transition-state theory on PBEsol with r2SCAN+rVV10's prefactor gives one Co atom adsorbed on the Cu(100) slab with an applied equibiaxial tensile strain of 3% (remark: not checked against measurements) a Γ_hop per path in the easiest direction at 25 °C of 0.038 s⁻¹, a Γ_hop per path in the easiest direction at 100 °C of 25 s⁻¹, a Γ_hop per path in the easiest direction at 250 °C of 41000 s⁻¹ and a Γ_hop per path in the easiest direction at 400 °C of 2.4e+06 s⁻¹. transition-state theory on r2SCAN+rVV10 gives an isolated Cu adatom on Ru(0001) with 25% Ti in the top layer (remark: not checked against measurements; the added element's arrangement is assumed) a Γ_hop per path in the easiest direction at 25 °C of 210000 s⁻¹, a Γ_hop per path in the easiest direction at 100 °C of 5.4e+06 s⁻¹, a Γ_hop per path in the easiest direction at 250 °C of 2.2e+08 s⁻¹ and a Γ_hop per path in the easiest direction at 400 °C of 1.7e+09 s⁻¹.